According to r²SCAN on HSE06 geometries, the Ga-Cr pair (Ga_Si–Cr_i) in diamond cubic silicon [Fd-3m, #227] (charge 0, spin 5/2, about C3v symmetry, nucleus: Si with 4 Si at 2.35 to 2.42 Å and 1 Cr at 2.76 Å, 2.76 Å from the atom with the most spin, mean of 3 alike) (remark: the isotropic part lacks core polarization) has a ²⁹Si Fermi contact term of 2.54 MHz and an anisotropic part b of the silicon-29 hyperfine interaction (where A∥ = a + 2b) of -1.55 MHz.
At the DD-PBE0 on HSE06 geometries level, the Cl-N pair (ClC–NC) in 4H-silicon carbide [P63mc, #186] (4H polytype, charge +1, spin 1/2, on the hexagonal site of C and the hexagonal site of C, about C1 symmetry, nucleus: Si with 3 C at 1.83 Å, 1 Cl at 2.43 Å and 2 Si at 2.64 Å, with the most spin) (remark: the isotropic part lacks core polarization) shows a ²⁹Si Fermi contact term of -82.9 MHz and an anisotropic part b of the silicon-29 hyperfine interaction (where A∥ = a + 2b) of -42.4 MHz.
At the PBEsol on HSE06 geometries level, a Pd substitutional on Si (PdSi) in beta-silicon nitride (charge +1, spin 1/2, about Cs symmetry, nucleus: Si with 4 N at 1.71 to 1.75 Å, 3.13 Å from the atom with the most spin) (remark: the isotropic part lacks core polarization) shows a ²⁹Si Fermi contact term of -5.23 MHz and an anisotropic part b of the silicon-29 hyperfine interaction (where A∥ = a + 2b) of -1.18 MHz.
At the HSE06 level, the Ga-Li pair (Ga_Si–Li_i) in alpha-quartz silicon dioxide (charge -1, spin 1/2, about C1 symmetry, nucleus: Si with 4 O at 1.58 to 1.64 Å, 3.39 Å from the atom with the most spin) (remark: this charge is never the stable one; the isotropic part lacks core polarization) shows a ²⁹Si Fermi contact term of -14.7 MHz and an anisotropic part b of the silicon-29 hyperfine interaction (where A∥ = a + 2b) of -0.56 MHz.
At the DD-PBE0 on HSE06 geometries level, a La substitutional on Hf (LaHf) in hafnon (hafnium orthosilicate) (charge 0, spin 1/2, about C1 symmetry, nucleus: Si with 4 O at 1.61 to 1.66 Å, 2.85 Å from the atom with the most spin) (remark: the defect's images may have set the spin's place; the isotropic part lacks core polarization) shows a ²⁹Si Fermi contact term of 12.6 MHz and an anisotropic part b of the silicon-29 hyperfine interaction (where A∥ = a + 2b) of -0.54 MHz.